Calculated properties

| crystal | symmetry | functional | result |
|---|---|---|---|
| hexagonal Sc2Al | #194 | DFT (r2SCAN) | saturation magnetic polarisation J_s 0.14 T; spin polarization at the Fermi level 53 % |
| monoclinic Ce2PuN2Se2 | #12 | DFT (r2SCAN) | saturation magnetic polarisation J_s 0.46 T; spin polarization at the Fermi level 100 % |
| EuAu5Ga | I-4m2 | DFT (r2SCAN) | saturation magnetic polarisation J_s 0.59 T; spin polarization at the Fermi level 25 % |
| hexagonal Y6CrBi2 | #189 | r2SCAN+rVV10 | saturation magnetic polarisation J_s 0.034 T; spin polarization at the Fermi level 62 % |
| tetragonal Ba2RuRhSi2 | #115 | r2SCAN+rVV10 | saturation magnetic polarisation J_s 0.049 T; spin polarization at the Fermi level 45 % |
| rhombohedral Sc3In3UTe8 | #166 | r2SCAN+rVV10 | saturation magnetic polarisation J_s 0.058 T; spin polarization at the Fermi level 73 % |
| tetragonal Ca2Eu2BiAsO | #107 | r2SCAN+rVV10 | saturation magnetic polarisation J_s 0.91 T; spin polarization at the Fermi level 100 % |
| monoclinic FrAm2F8 | #12 | DFT (r2SCAN) | saturation magnetic polarisation J_s 0.70 T; spin polarization at the Fermi level 100 % |
| MnP4 | C2/c | DFT (r2SCAN) | saturation magnetic polarisation J_s 0.16 T; spin polarization at the Fermi level -100 % |
| orthorhombic PuPd5 | #65 | DFT (r2SCAN) | saturation magnetic polarisation J_s 0.50 T; spin polarization at the Fermi level 67 % |
| tetragonal Pd9PtCu2 | #123 | DFT (r2SCAN) | saturation magnetic polarisation J_s 0.12 T; spin polarization at the Fermi level -22 % |
| Ca3Ce2NpN6 | C2/m | DFT (r2SCAN) | saturation magnetic polarisation J_s 0.19 T |
| Li2PbPuCl8 | P-1 | r2SCAN+U | saturation magnetic polarisation J_s 0.14 T |
| Fe2Ni8Al | C2/m | DFT (r2SCAN) | saturation magnetic polarisation J_s 1.00 T; spin polarization at the Fermi level -53 % |
| monoclinic Cr3PdP4 | #6 | DFT (r2SCAN) | saturation magnetic polarisation J_s 0.31 T; spin polarization at the Fermi level 16 % |
| monoclinic Eu2(CN2)Br2 | #12 | DFT (r2SCAN) | saturation magnetic polarisation J_s 1.04 T |
| cubic FrCrN2 | #227 | DFT (r2SCAN) | saturation magnetic polarisation J_s 0.17 T; spin polarization at the Fermi level 97 % |
| tetragonal Sc2HfCo5B2 | #127 | DFT (r2SCAN) | saturation magnetic polarisation J_s 0.028 T; spin polarization at the Fermi level 5 % |
| Sr2ScZrO6 | C2/m | DFT (r2SCAN) | saturation magnetic polarisation J_s 0.084 T; spin polarization at the Fermi level -100 % |
| Rb3CePu3S8 | R-3m | r2SCAN+rVV10 | saturation magnetic polarisation J_s 0.39 T; spin polarization at the Fermi level 100 % |
| K3Pt2S4 | Cmcm | r2SCAN+rVV10 | saturation magnetic polarisation J_s 0.049 T; spin polarization at the Fermi level -62 % |
| monoclinic NaLiWF6 | #15 | r2SCAN+U | saturation magnetic polarisation J_s 0.20 T |
| trigonal CsPtTeO6 | #149 | DFT (r2SCAN) | saturation magnetic polarisation J_s 0.072 T; spin polarization at the Fermi level -99 % |
| triclinic BaSr2CuF8 | #2 | r2SCAN+U | saturation magnetic polarisation J_s 0.060 T |
| rhombohedral Ca3LaNi8 | #160 | DFT (r2SCAN) | saturation magnetic polarisation J_s 0.049 T; spin polarization at the Fermi level -14 % |
| monoclinic Sr3YCo2O8 | #6 | r2SCAN+U | saturation magnetic polarisation J_s 0.20 T; spin polarization at the Fermi level 100 % |
| monoclinic Rb2PbNpBr8 | #10 | r2SCAN+U | saturation magnetic polarisation J_s 0.070 T |
| monoclinic Y4CuAl | #15 | DFT (r2SCAN) | saturation magnetic polarisation J_s 0.10 T; spin polarization at the Fermi level 23 % |
| BaPu2Cl8 | Cm | r2SCAN+U | saturation magnetic polarisation J_s 0.40 T |
| tetragonal Sr4Cu2Fe3O8Se2 | #139 | DFT (r2SCAN) | saturation magnetic polarisation J_s 0.019 T; spin polarization at the Fermi level -9 % |
| rhombohedral Sc3HfFe8 | #160 | DFT (r2SCAN) | saturation magnetic polarisation J_s 0.92 T; spin polarization at the Fermi level 18 % |
| rhombohedral KCo2MnCl8 | #148 | r2SCAN+U+rVV10 | saturation magnetic polarisation J_s 0.081 T; spin polarization at the Fermi level -100 % |